First-principles data

compound	symmetry	functional	mean distance from the S site to its 3 nearest neighbours [Å]
Cr1 Pt3 S8	#12	rev-vdW-DF2	2.396
silicon disulfide (SiS<sub>2</sub>)	#12	PBEsol	2.308
Mo1 Pt2 S8 V1	#3	r2SCAN+rVV10	2.406
Pt1 S4 Sn1	#12	r2SCAN+rVV10	2.480
Br12 Os1 S2	#12	r2SCAN+rVV10	2.253
S8 Sn1 Ti2 Zr1	#3	r2SCAN+D3(BJ)	2.498
Ge1 Pd2 S6	#12	r2SCAN+D3(BJ)	2.385